Computed values

Within r²SCAN, SrPd2Si2 (P4/nmm) is found to have an interband ε2 (3 eV) of 3.7 and an interband ε2 (5 eV) of 5.8.
Within r²SCAN, orthorhombic Sr2RhPtSn4 (Amm2) is found to have a bulk modulus of 62 GPa.
Within r²SCAN, orthorhombic La4GaSi3 (Pmm2) is found to have a net magnetic moment of 0.00 μB/atom.
Cr2Rh5Ge (Pbam) was studied in r²SCAN, where its states at the Fermi level equals 0.81 per eV per atom.
orthorhombic CrOF (Pmmn) was studied in r2SCAN+U+rVV10, where its energy above hull equals 43 meV/atom and its density equals 4.50 g/cm³.
cubic Hf3Al (Pm-3m) was studied in r²SCAN, where its elastic constant (C11) equals 178 GPa, its elastic constant (C12) equals 80.5 GPa and its elastic constant (C44) equals 90.6 GPa.
orthorhombic Fe5Rh6Pt (Cmmm) was studied in r²SCAN, where its magnetisation equals 1.63 T and its spin polarisation at Fermi level equals -48 %.
Within r²SCAN, trigonal ScPd2Ga2Sn (P-3m1) is found to have a states at Fermi level with spin-orbit coupling of 0.45 per eV per atom.